Within r2SCAN with semicore states, an O atom (bonded to 2 Ga and 1 Zn at 1.84 to 1.97 Å) in amorphous InGaZnO4 of low density (5.24 g/cm³) (defect-free, quenched sample 2) (remark: such values missed their lab check; a learned potential made the glass) is found to have a quadrupole coupling C_Q of ¹⁷O of 4.45 MHz.